{"formula": "the transition state of the gas-phase ligand exchange Nb(CH3O)5 + SiH2Cl2 → Nb(CH3O)4Cl + SiH2ClOCH3", "case": "singlet path, step 2 of 2", "xc": "ωB97X-D3(BJ)", "Si–O separation for the bond created by the reaction [angstrom]": 1.81, "Mayer bond order of the Si–O bond formed in the reaction": 0.67}
{"formula": "silicon dioxide (SiO2)", "case": "O PKA, alpha-quartz lattice, 180-atom simulation box at 0 K, single 22.6 eV recoil event along [0.45 0.55 -1 -0.62] from a site 2-fold coordinated by Si, 48° off head-on with a bonded neighbor, O atom 4.5 Å along and 0.6 Å off the launch line", "xc": "r2SCAN molecular dynamics", "kinetic energy of the primary knock-on atom at 2.73 fs [eV]": 20.17, "kinetic energy of the primary knock-on atom at 4.1 fs [eV]": 17.95, "kinetic energy of the primary knock-on atom at 5.53 fs [eV]": 16.39, "kinetic energy of the primary knock-on atom at 8.62 fs [eV]": 14.15, "kinetic energy of the primary knock-on atom at 12.84 fs [eV]": 10.10, "kinetic energy of the primary knock-on atom at 18.86 fs [eV]": 6.66}
{"formula": "a-InGaZnO4 at a low density of 4.75 g/cm³", "case": "O atom (bonded to 2 In, 1 Ga and 1 Zn; 3.20 Å from the defect) at interstitial H (charge +1; as a hydroxyl; nearest metals Zn at 2.5 Å, In at 2.6 Å, Zn at 2.6 Å, In at 2.8 Å and In at 3.0 Å)", "xc": "r²SCAN", "remark": "not checked against measurements; a learned potential made the glass; without the cell's charged background, about 0.2 eV higher per unit of positive charge; with the core hole its sign may differ", "initial-state contribution to the O 1s binding energy shift from the average over O atoms in the defect-free film [eV]": 0.84, "change in the atom's initial-state O 1s binding energy on introducing the defect [eV]": 0.32}
{"formula": "the bcc W(110) / Ir2Si-terminated MnP-type IrSi(101) junction", "case": "listed from the bottom up, matched at 15:4 surface cells, strained by up to 2.4%, close-packed rows parallel", "xc": "r²SCAN", "remark": "an idealized interface; a lower structure may exist", "interlayer separation at the W/IrSi interface, W underneath [angstrom]": 2.32, "interfacial W-Si bond length (shortest), lower W and upper IrSi [angstrom]": 2.55, "interfacial W-Ir bond length (shortest), lower W and upper IrSi [angstrom]": 2.53}
{"formula": "cubic gallium(III) arsenide", "case": "tin dopant on a gallium site (Sn_{Ga}), 1×10²⁰ cm⁻³ of defects in the +1 charge state, neglecting phonon-carrier scattering", "xc": "r2SCAN + T-matrix and Boltzmann transport", "remark": "this method missed its lab check on dopants that give free carriers", "κ_lat at room temperature with the defects modeled as pure mass disorder [W/(m·K)]": 35.6}
{"formula": "reaction N2* → 2 N* on N-terminated ε-TaN(10-11)", "xc": "harmonic transition-state theory on rev-vdW-DF2", "remark": "this method missed its lab check on barriers", "log10 k_fwd (s⁻¹) at 200 °C": 2.5, "log10 k_fwd (s⁻¹) at 300 °C": 4.4, "log10 k_fwd (s⁻¹) at 400 °C": 5.7, "log10 kb (s⁻¹ per site, unit coverages) at 300 °C": -7.7, "log10 of the reactive sticking coefficient at 300 °C": 0.0}
{"formula": "hydrogen-passivated Si(100)-2×1 surface with a single H on every dimer atom", "case": "N atom (in C4H13N2Si; bonded to 2 C and Si; one of 2 alike) of the adsorbed product of the step Si-H* + SiH(NMe2)3 → Si-SiH(NMe2)2* + HNMe2, adsorbed at a surface density of 0.85 × 10¹⁴ per cm²", "xc": "PBEsol ΔSCF on r2SCAN+rVV10 geometries", "remark": "its lab check passed, but had no case like this; the product may have lower forms", "N 1s BE (vs. E_vac of the adsorbate-free surface, one-point calibration to experiment) [eV]": 403.02}
{"formula": "AlMe2Cl adsorbed on hydroxylated anatase TiO2(001), with 4.7 terminal OH per nm²", "case": "coverage 0.78 per nm², intact", "xc": "r2SCAN+rVV10", "remark": "the real surface's reconstruction is left out; at best metastable, as a reacted form is lower in r2SCAN+rVV10", "shortest Al-O bond length between adsorbate and surface [angstrom]": 1.88, "shortest O-H···Cl hydrogen bond length, from surface H to acceptor Cl [angstrom]": 2.16, "largest change in Al-Cl bond length on adsorption [angstrom]": 0.084, "largest change in Al-C bond length on adsorption [angstrom]": 0.027}
{"formula": "amorphous indium-gallium oxide (3:1 In:Ga)", "case": "O atom (bonded to 3 In and 1 Ga; 2.81 Å from the defect) at interstitial H (charge -1; as H on metal; nearest metals In at 1.9 Å, In at 2.0 Å, Ga at 3.0 Å, In at 3.1 Å and In at 3.4 Å)", "xc": "HSE06 on r2SCAN geometries", "remark": "such values missed their lab check; a learned potential made the glass; usually not the lowest form at this charge; includes a lasting rearrangement of the glass", "¹⁷O quadrupole coupling constant (C_Q) [MHz]": -3.66}
{"formula": "bond scission of adsorbed H2O that gives OH* and H* on ruthenium (0001)", "xc": "RPBE//rev-vdW-DF2", "remark": "not checked against measurements", "ΔE_rxn (species adsorbed separately) [eV]": -0.28}
{"formula": "Ne–Hf pair (neutral atoms, isolated)", "case": "lowest-energy state found, classical scattering from the repulsive branch, as a function of c.m. collision energy", "xc": "scalar-relativistic PBE0", "remark": "not checked against measurements", "σm at 100 eV [Å²]": 3.25, "σm at 300 eV [Å²]": 1.93, "σm at 1000 eV [Å²]": 1.01, "σm at 3000 eV [Å²]": 0.504}
{"formula": "MoF6 adsorbed on the hydroxylated (-111) surface of monoclinic HfO2 carrying 2.3 terminal OH, 2.3 bridging OH and 2.3 H2O per nm²", "case": "molecular adsorption, coverage 0.76 nm⁻²", "xc": "rev-vdW-DF2//r2SCAN+rVV10", "remark": "not checked against measurements; a bond of the surface opens", "electronic adsorption energy ΔE_ads, exothermic negative [eV]": -1.86}